First-principles data

## Rb3LaAs2O6 (P-3m1, trigonal)
HSE06 hybrid DFT results
calculated minimum direct band gap: 5.00 eV
calculated energy gap including spin-orbit interaction: 4.81 eV

## RbPaF6 (Cmme, orthorhombic)
r2SCAN + SOC results
spin splitting of the valence band: 0.00 meV
k-linear spin-splitting coefficient of the valence band: 0.00 eV Å
conduction-band spin splitting Δc: 0.00 meV
CB spin-splitting coefficient α: 0.00 eV Å

## C18H26N2O14S2 (P-1, triclinic)
r2SCAN+rVV10 results
E_form: -0.6 eV/atom

## Ca5IrAu2 (Pbam, orthorhombic)
r2SCAN meta-GGA results
absorption cross section per unit volume of a small sphere in water from 400 to 700 nm: 34 μm²/μm³
absorption cross section per unit volume of a small sphere in water from 700 to 1350 nm: 6.9 μm²/μm³

## CsCaMnCl6 (C2, monoclinic)
r2SCAN+U+rVV10 results
width of the fully spin-polarized energy window below the VBM: 0.61 eV
conduction band edge splitting ΔEc between spin channels: 2.59 eV

## Y6Zn23 (Fm-3m, cubic)
r2SCAN meta-GGA results
Y-4d N(EF) per eV per Y atom: 0.76
Zn-3d N(EF) per eV per Zn atom: 0.007

## Ag2CrTi2S6 (C2/m, monoclinic)
r2SCAN meta-GGA results
energy above the convex hull: 39 meV per atom
atomization energy per atom: 4.35 eV/atom
mass density: 4.36 g/cm3

## CsPaOsO6 (Imma)
r2SCAN meta-GGA results
5p-projected electron count per Cs site in the occupied bands: 5.9
barycentre of the filled part of the Cs 5p band referenced to the Fermi energy: -7.94 eV
6d-projected electron count per Pa site in the occupied bands: 1.6
barycentre of the filled part of the Pa 6d band referenced to the Fermi energy: -4.29 eV
5f-projected electron count per Pa site in the occupied bands: 1.5
barycentre of the filled part of the Pa 5f band referenced to the Fermi energy: -2.91 eV

## Na2CaPd2O6 (C2/m, monoclinic)
r2SCAN meta-GGA results
4d-projected electron count per Pd site in the occupied bands: 7.9
occupied Pd 4d band center relative to the valence band maximum: -3.84 eV
2p-projected electron count per O site in the occupied bands: 5.0
occupied O 2p band center relative to the valence band maximum: -2.76 eV

## LiAlSi2O6 (P2_1/c, monoclinic)
HSE06 hybrid DFT results
calculated band-gap energy: 7.5 eV

## Mg2Ag7InSb2 (Cmmm, orthorhombic)
r2SCAN meta-GGA results
DOS at the Fermi level (SOC included): 0.20 per eV per atom

## CoSbP (P2_1/c, monoclinic)
r2SCAN meta-GGA results
pressure coefficient of the band gap dE_g/dP: 5.4 meV/GPa
calculated ∂Eg/∂(ln V): -0.72 eV
calculated derivative of the smallest direct gap with respect to ln V: -2.87 eV
inverse volume compressibility: 135 GPa

## Sr2Au2Ga3 (C2/m, monoclinic)
r2SCAN meta-GGA results
average net Bader charge per Sr atom: 1.42 e
average net Bader charge per Au atom: -1.17 e
average net Bader charge per Ga atom: -0.17 e

## Ta2CoRhSn2 (Pm, monoclinic)
r2SCAN shifted to the HSE06 gap results
refractive index n (λ → ∞): 4.26
ε_inf: 18.2
refractive index at 589 nm: 5.90
static electronic birefringence: 0.033
589 nm birefringence: 0.149
direct-transition absorption onset at α = 1 × 10⁴ cm⁻¹: 1.78 eV

## Ag2HgGeTe2S2 (C2)
r2SCAN+rVV10 results
bulk modulus B0: 42 GPa

## C7H7N3O6 (P-1)
r2SCAN+rVV10 results
electron effective mass: 6.50 m₀

## TiFeC (P-62m)
r2SCAN meta-GGA results
Ti-3d N(EF) per eV per Ti atom: 0.54
Fe-3d N(EF) per eV per Fe atom: 0.58
C-2p N(EF) per eV per C atom: 0.15

## Pa2N3F (C2/m, monoclinic)
r2SCAN meta-GGA results
electron m* at 11° relative to the c axis: 2.4 m₀
electron effective mass along the b axis: 3.1 m₀
effective mass of conduction electrons along a direction inclined 11° to the reciprocal lattice vector a*: 8.4 m₀

## C17H12FNO (P-1, triclinic)
r2SCAN+rVV10 results
2p-projected electron count per N site in the occupied bands: 3.8
occupied N 2p band center relative to the valence band maximum: -6.10 eV
2p-projected electron count per F site in the occupied bands: 5.3
occupied F 2p band center relative to the valence band maximum: -6.20 eV

## La15YIn4 (P4/mmm)
r2SCAN meta-GGA results
volume: 34 A^3/atom

## CrMn2SnN (P4/mmm, tetragonal)
r2SCAN meta-GGA results
ε″ (interband, 3 eV): 12
ε″ (interband, 5 eV): 7.6

## Sr2Au7Ga (P-4m2)
r2SCAN meta-GGA results
bare Drude plasma energy: 4.43 eV
minimum unscreened plasma energy over polarizations: 4.30 eV
plasmonic figure of merit −ε′/ε″ at 633 nm: 0.96
solar absorptivity of the opaque material: 34 %
daylight transmittance of a 10 nm film: 44 %
width of the hyperbolic region: 0.00 eV

## CaLa2NiPt8 (R-3m, rhombohedral)
r2SCAN meta-GGA results
N(EF): 0.55 per eV per atom

## Ni2PtZn4 (I4/mmm)
r2SCAN meta-GGA results
E_form: -0.3 eV/atom